First-principles data

| formula | symmetry | system | functional | average Ge 3d5/2 screening shift [eV] |
|---|---|---|---|---|
| GeNiPt<sub>2</sub> | No. 69 | element: Ge | DFT-r2SCAN | -0.27 |